Computed values

AuIr17Mg36 (P4/mmm, tetragonal) / r2SCAN / theoretical density 8.01 g/cc / formation energy ΔEcp relative to the most competing phases 22 meV per atom / cohesive energy Ec 3.80 eV atom⁻¹ / N(EF) 0.27 per eV per atom
CdSr3O (Pm-3m, cubic), spin polarization neglected / r2SCAN / theoretical density 4.57 g/cc / cohesive energy Ec 3.15 eV atom⁻¹ / N(EF) 0.858 per eV per atom
GaMg2AgS4 (I-42m, tetragonal) / r2SCAN+rVV10 / theoretical density 3.37 g/cc / formation energy ΔEcp relative to the most competing phases 26 meV per atom / cohesive energy Ec 3.89 eV atom⁻¹
As4Te5Se (Cm, monoclinic) / r2SCAN+rVV10 / theoretical density 6.11 g/cc / formation energy ΔEcp relative to the most competing phases 26 meV per atom / cohesive energy Ec 2.75 eV atom⁻¹
SnCuSc (P63mc, hexagonal) / r2SCAN+rVV10 / theoretical density 6.67 g/cc / formation energy ΔEcp relative to the most competing phases 12 meV per atom / cohesive energy Ec 4.55 eV atom⁻¹ / N(EF) 0.15 per eV per atom
TiGa2O5 (Pnnm, orthorhombic) / r2SCAN / theoretical density 4.37 g/cc / formation energy ΔEcp relative to the most competing phases 89 meV per atom / cohesive energy Ec 5.53 eV atom⁻¹
ZnPt3O6 (Cmmm) / r2SCAN / theoretical density 11.06 g/cc / formation energy ΔEcp relative to the most competing phases -33 meV per atom / cohesive energy Ec 4.41 eV atom⁻¹
Ga16Ni7Ti6 (Fm-3m, cubic) / r2SCAN / theoretical density 7.41 g/cc / formation energy ΔEcp relative to the most competing phases 36 meV per atom / cohesive energy Ec 4.11 eV atom⁻¹ / N(EF) 0.30 per eV per atom
TiHf2O6 (P21/c, monoclinic) / r2SCAN / theoretical density 8.32 g/cc / formation energy ΔEcp relative to the most competing phases 18 meV per atom / cohesive energy Ec 7.45 eV atom⁻¹
CaMn2P2 (I4/mmm) / r2SCAN / theoretical density 3.85 g/cc / formation energy ΔEcp relative to the most competing phases 68 meV per atom / cohesive energy Ec 3.98 eV atom⁻¹
OsSbSe (P21/c, monoclinic) / r2SCAN / theoretical density 10.74 g/cc / formation energy ΔEcp relative to the most competing phases -71 meV per atom / cohesive energy Ec 4.64 eV atom⁻¹ [observed: density = 10.89 g/cm³ (arsenopyrite type, 298 K, X-ray density)]
In5Se (C2/m) / r2SCAN+rVV10 / theoretical density 6.73 g/cc / cohesive energy Ec 2.82 eV atom⁻¹ / N(EF) 0.37 per eV per atom
V20PtSi4C7 (Cmm2) / r2SCAN / theoretical density 6.56 g/cc / formation energy ΔEcp relative to the most competing phases 131 meV per atom / cohesive energy Ec 5.84 eV atom⁻¹ / N(EF) 0.46 per eV per atom
Al16Fe3Y4 (P4/mmm, tetragonal) / r2SCAN / theoretical density 3.87 g/cc / formation energy ΔEcp relative to the most competing phases 44 meV per atom / cohesive energy Ec 4.21 eV atom⁻¹ / N(EF) 0.32 per eV per atom
In4Au3K (P4/mmm, tetragonal) / r2SCAN / theoretical density 9.01 g/cc / formation energy ΔEcp relative to the most competing phases 22 meV per atom / cohesive energy Ec 2.92 eV atom⁻¹ / N(EF) 0.39 per eV per atom
Tl5Y3 (Cmcm, orthorhombic) / r2SCAN / theoretical density 10.03 g/cc / formation energy ΔEcp relative to the most competing phases -14 meV per atom / cohesive energy Ec 3.26 eV atom⁻¹ / N(EF) 0.49 per eV per atom